Simulation summary

Calculations on alpha-AuTi3 (Pm-3m) with PBEsol yield a theoretical VBM–CBM gap of 0.0 eV. In experiments on AuTi3 (A15, Pm-3n), the band gap is 0 eV (a metal, no gap).